Q: What does DFT (PBEsol) give for the (0 0 1) cubic vanadium carbide surface (4.1-Å-thick slab)?
A: The surface energy σ is 1.68 J/m^2.
Measurements on VC (Fm-3m) find a mean surface energy of 1.35 J/m².

Task: estimate the DFT (PBE) result for the (0 1 0) AlAs2Ga3P2 surface [Cm] (7.9-Å-thick slab).
Answer: calculated band gap 1.15 eV